Computed values

Ca$_2$Ge$_3$O$_8$ [C2/m] was studied in r²SCANh, where its high-frequency relative permittivity equals 3.28, its min. optical phonon freq. (Γ point) equals 135 cm⁻¹ and its wavenumber of the highest vibrational mode at the Brillouin zone center with TO–LO splitting equals 763 cm⁻¹.

YIn(BO$_3$)$_2$ [R$\bar{3}$] was studied in r²SCANh, where its high-frequency relative permittivity equals 3.18, its min. optical phonon freq. (Γ point) equals 135 cm⁻¹ and its wavenumber of the highest vibrational mode at the Brillouin zone center with TO–LO splitting equals 1399 cm⁻¹.

wurtzite-derived zinc titanium nitride was studied in r²SCANh, where its high-frequency relative permittivity equals 6.77, its min. optical phonon freq. (Γ point) equals 127 cm⁻¹ and its wavenumber of the highest vibrational mode at the Brillouin zone center with TO–LO splitting equals 842 cm⁻¹.

Mn$_3$WO$_6$ [R$\bar{3}$] was studied in HSE06, on the structure from r²SCAN+U, where its high-frequency relative permittivity equals 4.75.